compound & method & remark & result \\
\hline
non-crystalline Si29.3Mg13.2O28.7N28.7 & r2SCAN+rVV10 & a learned potential made the glass & density 2.840 g/cm³; Young's modulus 154 GPa; mean coordination of the cations 4.25; mean bond length 1.834 Å; formation energy -2.00 eV/atom \\
a-FeCoB (atomic ratio Fe:Co:B = 83:5:12) & r²SCAN & a learned potential made the glass & density 7.503 g/cm³; mean coordination 12.3; mean bond length 2.516 Å; formation energy 0.0727 eV/atom \\
amorphous As24Si11.5S41.3Se23.2 & r2SCAN+D3 & a learned potential made the glass & formation energy -0.227 eV/atom \\
non-crystalline Si23.7B15.2O42.8N18.3 & r²SCAN & a learned potential made the glass & static dielectric constant 4.52 \\